DFT (r2SCAN) gives V3Ta2WC6 in #99 a DOS within ~0.4 eV of EF of 0.456 states/eV per atom.
vdW-DF3-opt2 predicts that Ta2W3C2N3 in #156 has a mean atomic volume of 10.6 Å3/atom.
DFT (r2SCAN) gives CaZnOSe in #186 (on the lattice of CaZnOS) (remark: without LO-TO splitting) a highest Γ-point phonon frequency of 644 1/cm.
DFT (PBEsol) gives ordered In0.2Ga0.8N in #44 (remark: without LO-TO splitting) a highest Γ-point phonon frequency of 673 1/cm.
DFT (PBEsol) predicts that SrIrRhS6 in #149 (remark: without LO-TO splitting) has a highest Γ-point phonon frequency of 356 1/cm.
EAM (force field) gives omega-niobium metal in #191 (+3% uniaxial strain along [1-100], other dimensions held) (remark: without LO-TO splitting) a highest Γ-point phonon frequency of 125 1/cm.
DFT (PBEsol) gives ordered AgGaS0.5Se1.5 in #5 a mean atomic volume of 23.3 Å3/atom.
PET-MAD-S 1.6 (machine-learned potential) gives Rb6Te2SeS in P3 (remark: without LO-TO splitting) a highest Γ-point phonon frequency of 370 1/cm.
DFT (r2SCAN) predicts that copper germanium sulfide in #44 (+2.4% uniaxial strain along [001]) has a mean atomic volume of 18.4 Å3/atom.
DFT (r2SCAN) gives Nb4Co5Ir3 in P2/m (remark: doubtful: the cell and its end members may not have kept one structure) a mixing enthalpy with respect to Fd-3m NbCo2 and Fd-3m NbIr2 of -164.6 meV per atom.
MN15 gives Te2Se in #160 (-2.4% biaxial strain in the (0001) plane) a calculated energy band gap of 1.74 eV.
DFT (r2SCAN) gives yttrium indium oxide in #33 a hole eff. mass (directional harmonic avg.) of 1.421 mₑ.
r²SCAN+rVV10+SOC gives ordered HgGe0.5Si0.5Sb2 in #82 a formation energy per atom of 0.09 eV/atom.
r²SCAN+D3(BJ)-ATM gives Zn3MoO6 in R3 a lowest q = 0 optical phonon frequency ν_opt (minus sign if imaginary) of 66.68 1/cm, a mean high-frequency relative permittivity of 5.599, a long-wavelength index of refraction (isotropic average) of 2.366 and an optical anisotropy Δn (ne − no) of -0.095.
vdW-DF2 predicts that CoNiP in #129 (remark: doubtful: the average over energy may be far from the value at the Fermi level itself, and can even change the other way) has a DOS within ~0.4 eV of EF of 0.476 states/eV per atom.
DFT (PBEsol) gives NaSrCO3F in P-6m2 a mean atomic volume of 15.3 Å3/atom.
DFT-LDA gives beta-SrGeP2O8 (-1% uniaxial strain along [010]) a calculated energy band gap of 4.35 eV.
DFT (r2SCAN) predicts that CdHg5Te6 in P31m has a mean atomic volume of 35.5 Å3/atom.
DFT (r2SCAN) predicts that Ti6Se5O in #189 has a DOS within ~0.4 eV of EF of 0.289 states/eV per atom and a Γ-point frequency of the computational cell's topmost phonon branch of 354.1 1/cm.
DFT (PBEsol) predicts that Li2SiF6 in P-31m (remark: without LO-TO splitting) has a highest Γ-point phonon frequency of 687 1/cm.
SOGGA11 predicts that SrScZn4 in #47 (on the lattice of CaScZn4) has a DOS within ~0.2 eV of EF of 0.659 states/eV per atom.
r²SCAN+SOC predicts that Mg4PtCu in #97 has a mean atomic volume of 18.1 Å3/atom.
optB88-vdW predicts that L12 Pt3In in Pm-3m (+0.75% uniaxial strain along [111]) has a lowest q = 0 optical phonon frequency ν_opt (minus sign if imaginary) of 90.58 1/cm.
DFT (PBEsol) gives CaMg2NAs in #123 a bulk elastic modulus of 80 GPa.
r²SCAN+D3(BJ) predicts that V2Ti2CN in Pm has a mean atomic volume of 11.4 Å3/atom.
DFT (r2SCAN) gives BaHfBi2O8 in C2/m (remark: doubtful) a hole eff. mass (directional harmonic avg.) of 2.371 mₑ.
DFT (PBEsol) gives KIrF6 in R-3m a Voigt–Reuss–Hill shear modulus of 6.30 GPa, an isotropic Young's modulus in the Voigt–Reuss–Hill (VRH) scheme of 16.78 GPa, a second-order elastic constant C11 of 26.57 GPa, a second-order elastic constant C12 of 16.33 GPa, a second-order elastic constant C13 of 8.62 GPa and a second-order elastic constant C33 of 29.50 GPa.
DFT (PBEsol) predicts that RhPt2Pd in #123 has a second-order elastic constant C13 of 224.1 GPa, a second-order elastic constant C33 of 342.1 GPa, a second-order elastic constant C44 of 109.6 GPa, a polycrystalline Poisson's ratio ν (Hill average) of 0.351, a longitudinal acoustic velocity (polycrystalline average) of 4.732 km s⁻¹ and a speed of sound (shear waves, polycrystal) of 2.266 km s⁻¹.
DSH predicts that Ra2YPO6 in #225 has a calculated energy band gap of 7.50 eV.
hybrid DFT (HSE06) gives Nb2NiAl3 in R-3m a DOS within ~0.4 eV of EF of 0.432 states/eV per atom and a Γ-point frequency of the computational cell's topmost phonon branch of 537.4 1/cm.
PET-MAD-S 1.6+D3(BJ) (machine-learned potential) gives Rb2AgAuSe2 in P-6m2 a second-order elastic constant C44 of 16.26 GPa, a polycrystalline Poisson's ratio ν (Hill average) of 0.269, a longitudinal acoustic velocity (polycrystalline average) of 3.181 km s⁻¹, a speed of sound (shear waves, polycrystal) of 1.789 km s⁻¹ and a Debye temperature from elastic constants of 193.6 K.
DFT (PBEsol) gives dhcp palladium (+0.8% uniaxial strain along [11-20]) (remark: without LO-TO splitting) a highest Γ-point phonon frequency of 230 1/cm.